DFT results

Calculations on I-42d ZnSnP2(100) on P-4m2 Si3Ge(110) [diamond structure (100)] with r²SCAN+rVV10 yield a shortest distance across of 2.28 Å.
Calculations on tetragonal WSi2(101) on monoclinic Y2GeO5(20-1) with r²SCAN+rVV10 yield a shortest distance across of 1.72 Å and an interface dipole of 2.02 eV.
With r²SCAN+rVV10, we obtain for face-centered cubic Pd(111) on tetragonal TeO2(101) a shortest distance across of 2.16 Å and an interface dipole of 0.46 eV.
Calculations on trigonal Sb2Te(0001) on HfO2(010) (Pbca) with r²SCAN+rVV10 yield a shortest distance across of 2.67 Å and an interface dipole of -0.56 eV.
Calculations on Fm-3m Co2MnSi(111) on I4/mmm Ca4Sb2O(001) with r²SCAN+rVV10 yield a shortest distance across of 2.60 Å and an interface dipole of 1.06 eV.
Calculations on tetragonal Pt3Ge(101) on hexagonal GaS(0001) with r²SCAN+rVV10 yield a shortest distance across of 2.44 Å and an interface dipole of 0.98 eV.
With r²SCAN+rVV10, we obtain for cubic YPd3(100) on tetragonal Cu2CdGeSe4(001) a shortest distance across of 2.51 Å and an interface dipole of -1.07 eV.
Calculations on trigonal Ta2C(10-10) on rock-salt PbPo(100) with r²SCAN+rVV10 yield a shortest distance across of 2.50 Å and an interface dipole of -0.14 eV.
With r²SCAN+rVV10, we obtain for orthorhombic MgTi2O5(001) on cubic Sc4C3(110) a shortest distance across of 1.94 Å.
With r²SCAN+rVV10, we obtain for Fd-3m HfMo2(100) on I-42d CaGeN2(001) a shortest distance across of 2.11 Å and an interface dipole of 0.74 eV.
Calculations on cubic FeNi3(100) on orthorhombic GeAsSe(001) with r²SCAN+rVV10 yield a shortest distance across of 2.30 Å and an interface dipole of -0.51 eV.
Calculations on R-3m HgIn(01-12) on R-3c Ga2O3(01-12) with r²SCAN+rVV10 yield a shortest distance across of 2.29 Å and an interface dipole of -0.09 eV.
With r²SCAN+rVV10, we obtain for cubic ScAs(100) on trigonal Cs2PtC2(10-10) a shortest distance across of 3.63 Å and an interface dipole of 2.72 eV.
With r²SCAN+rVV10, we obtain for MgCu2-type YPt2(111) on InSe(0001) (P63/mmc) a shortest distance across of 2.43 Å and an interface dipole of -1.48 eV.
With r²SCAN+rVV10, we obtain for cubic HfW2(110) on monoclinic Cu2SiSe3(010) a shortest distance across of 2.43 Å and an interface dipole of -0.55 eV.
With r²SCAN+rVV10, we obtain for cubic FeCo(110) on cubic BP(110) a shortest distance across of 2.02 Å and an interface dipole of -0.17 eV.